Computed values

HSE06 predicts that Ca6HNSn2 (Fm-3m) has a theoretical bandgap energy of 0.99 eV.
r²SCAN+U predicts that Co2F8SrZn (P2/m) has a formation energy from the elements of -2.82 eV atom⁻¹.
r²SCAN+rVV10 predicts that I6LaPu2 (C2/m) has a formation energy from the elements of -1.44 eV atom⁻¹.
r²SCAN gives AsCeCsO5 (C2/c) a formation energy from the elements of -2.39 eV atom⁻¹.
r²SCAN gives CuNbO3 (P21/c) a C44 of 41.8 GPa, a C55 of 60.8 GPa, a C66 of 78.3 GPa, a C15 of -5.1 GPa, a C25 of 28.7 GPa and a C35 of 22.5 GPa.
r²SCAN+U predicts that Br5K2U (Pnma) has a formation energy from the elements of -1.95 eV atom⁻¹.
HSE06 gives AgAuO4Pd2 (P2/m) a theoretical min. direct gap of 1.20 eV, a theoretical band gap in the presence of spin-orbit coupling of 0.47 eV and a theoretical smallest direct gap including spin–orbit coupling (SOC) of 1.08 eV.
r²SCAN+rVV10 predicts that AcHS2 (P21/c) has a distance to the convex hull of 89 meV atom⁻¹, an atomization energy per atom of 4.66 eV atom⁻¹, a theoretical density of 4.86 g/cm³ and a SOC-corrected formation energy of -1.571 eV atom⁻¹.
r²SCAN+rVV10 predicts that NdPmSe4Tl2 (P2/m) has a formation energy from the elements of -1.59 eV atom⁻¹.
r²SCAN gives CoFe2 (I4/mmm) a CIELAB lightness of 77, an a* of 1, a CIE 1976 b* coordinate of 1 and a chroma C* of 2.
r²SCAN predicts that Al2AuNi3 (P4/mmm) (remark: metallic, and in good metals electrons carry most of the heat) has a Pugh ratio (K/G) of 3.03, a longitudinal sound velocity of 5.22 km/s, a transverse sound velocity of 2.50 km/s, an average elastic wave velocity vm of 2.81 km/s, a Debye temperature TD of 361 K and a minimum lattice thermal conductivity of 1.1 W m⁻¹ K⁻¹.
r²SCAN gives AuC2GeZr4 (P-6m2) a reflectivity at 450 nm of 47 %, a reflectivity at 550 nm of 52 %, a reflectivity at 633 nm of 41 % and a reflectivity at 650 nm of 41 %.
r²SCAN gives EuLa2Si2 (P4/mbm) a real relative permittivity (n² − k²) at 633 nm of 2.5 and an Im(ε) at 633 nm of 18.
r²SCAN+U gives Br7Ce2Na2 (Imm2) a V/N of 29.4 Å^3/atom.
r²SCAN predicts that Mo2O8PoRb (C2/c) has a magnetic moment per atom of 0.08 Bohr magnetons per atom.
HSE06 predicts that RbK2CmV2O8 (P-3m1) has a theoretical min. direct gap of 4.73 eV and a theoretical band gap in the presence of spin-orbit coupling of 4.03 eV.
r²SCAN predicts that STa2 (Pbcm) (remark: metallic, and in good metals electrons carry most of the heat) has a Pugh ratio (K/G) of 2.03, a longitudinal sound velocity of 4.61 km/s, a transverse sound velocity of 2.51 km/s, an average elastic wave velocity vm of 2.80 km/s, a Debye temperature TD of 321 K and a minimum lattice thermal conductivity of 0.79 W m⁻¹ K⁻¹.
r²SCAN gives YPt2Ge3 (C2/m) a CIELAB lightness of 79, an a* of 1, a CIE 1976 b* coordinate of 1 and a chroma C* of 1.
r²SCAN predicts that Ag2Mg7Sr3 (R-3m) has a V/N of 27.9 Å^3/atom.
r²SCAN gives AgGe4K3 (Pmmn) a distance to the convex hull of 0.0 meV atom⁻¹, an atomization energy per atom of 2.86 eV atom⁻¹ and a theoretical density of 3.50 g/cm³.
r²SCAN+rVV10 predicts that PSr3 (R-3m) has an imaginary part of the interband dielectric function at 0.5 eV of 21, an imaginary part of the interband dielectric function at 0.75 eV of 15, an imaginary part of the interband dielectric function at 1 eV of 11, an imaginary part of the interband dielectric function at 1.25 eV of 7.2, an imaginary part of the interband dielectric function at 1.5 eV of 6.9 and an imaginary part of the interband dielectric function at 2 eV of 5.4.
r²SCAN gives V4W5 (C2/m) an average QTAIM charge of V of 0.73 e and an average QTAIM charge of W of -0.58 e.
r²SCAN gives SrTiRhP2 (I-4m2) a number of electrons in occupied 3d states per Ti atom of 3.0, an occupied Ti 3d band centre relative to EF of -2.32 eV, a number of electrons in occupied 4d states per Rh atom of 8.4, an occupied Rh 4d band centre relative to EF of -3.01 eV, a number of electrons in occupied 3p states per P atom of 4.1 and an occupied P 3p band centre relative to EF of -3.59 eV.
r²SCAN+U predicts that CuNiGaF6 (P-31c) has a bulk modulus B0 of 71 GPa.